Crystal, Space group, Theory, Result
CaInIrSn, "Cmc21, #36", r²SCAN, elastic constant (C44) 42.3 GPa; elastic constant (C55) 70.4 GPa; elastic constant (C66) 33.0 GPa
Y2Pd5Sn2, P4/mmm, r²SCAN, elastic constant (C11) 135 GPa; elastic constant (C12) 87.3 GPa; elastic constant (C13) 108 GPa; elastic constant (C33) 157 GPa; elastic constant (C44) 40.6 GPa; elastic constant (C66) 38.0 GPa
monoclinic LiO12P3V2, -, r²SCAN+U, elastic constant (C44) 54.9 GPa; elastic constant (C55) 58.1 GPa; elastic constant (C66) 75.4 GPa; elastic constant (C15) 7.8 GPa; elastic constant (C25) 4.5 GPa; elastic constant (C35) 8.3 GPa
BaF6Te, "P21/c, #14", r²SCAN, elastic constant (C46) 3.2 GPa
Ca2PdPt2, "Immm, #71", r²SCAN, elastic constant (C11) 194 GPa; elastic constant (C12) 99.3 GPa; elastic constant (C13) 39.9 GPa; elastic constant (C22) 199 GPa; elastic constant (C23) 56.5 GPa; elastic constant (C33) 134 GPa
Ga2GeNa2S6, "Fdd2, #43", r²SCAN, elastic constant (C11) 64.6 GPa; elastic constant (C12) 19.9 GPa; elastic constant (C13) 28.5 GPa; elastic constant (C22) 51.9 GPa; elastic constant (C23) 13.8 GPa; elastic constant (C33) 34.4 GPa
C4O4Pb, "I41/amd, #141", r²SCAN, elastic constant (C11) 84.7 GPa; elastic constant (C12) 21.7 GPa; elastic constant (C13) 34.7 GPa; elastic constant (C33) 205 GPa; elastic constant (C44) 2.5 GPa; elastic constant (C66) 1.7 GPa
CuMnSe4Sn, "Imma, #74", r²SCAN, elastic constant (C44) 38.0 GPa; elastic constant (C55) 36.1 GPa; elastic constant (C66) 14.6 GPa
Rb8Sb2Se, "Immm, #71", r²SCAN+rVV10, elastic constant (C44) 6.6 GPa; elastic constant (C55) 5.6 GPa; elastic constant (C66) 10.8 GPa
EuHfS3, "Pnma, #62", r²SCAN, elastic constant (C11) 158 GPa; elastic constant (C12) 42.2 GPa; elastic constant (C13) 64.6 GPa; elastic constant (C22) 156 GPa; elastic constant (C23) 38.8 GPa; elastic constant (C33) 105 GPa
O8P2SnSrZn, "P-1, #2", r²SCAN, elastic constant (C44) 27.2 GPa; elastic constant (C55) 28.4 GPa; elastic constant (C66) 31.0 GPa; elastic constant (C14) 5.7 GPa; elastic constant (C15) -24.4 GPa; elastic constant (C16) -16.2 GPa
MgCdTe2, Pmc21, r²SCAN+rVV10, elastic constant (C44) 10.8 GPa; elastic constant (C55) 10.9 GPa; elastic constant (C66) 12.4 GPa